Calculated properties

formula  system  method  change of the net moment by a vacancy [μB]
hexagonal Al₄SiC₄  neutral Si vacancy defect (VSi)  r²SCAN  0.00